DFT results

## β-plumbous oxide (space group Pbcm), 2D sheet, 3-layer slab
PBE+D3(BJ) results
E_vac − E_VBM: 4.7 eV